Simulation summary

Formula, Space group, System, Method, Result
In2Ga4Te3S3, Cm, "[010], [001] shear strain component = +4.5%", rev-vdW-DF2, energy difference ΔE with respect to the unstrained lattice 1.660 meV per atom; shear stress component 0.426 GPa
Ag2SnSSe2, Cmc21, +1.12% shear strain between [010] and [100], DFT (PBEsol), energy difference ΔE with respect to the unstrained lattice 0.125 meV per atom; shear stress component 0.138 GPa
YbPt5, P6/mmm, uniaxial strain ∥ [0001]: +0.8%, DFT (r2SCAN), energy difference ΔE with respect to the unstrained lattice 1.047 meV per atom; uniaxial stress σ (positive in tension) 2.539 GPa
Cd5Se4Te, R3m, +1% (11-20) biaxial strain, vdW-DF3-opt1, energy difference ΔE with respect to the unstrained lattice 1.194 meV per atom; average in-plane stress (σ_xx + σ_yy)/2 (tensile > 0) 0.677 GPa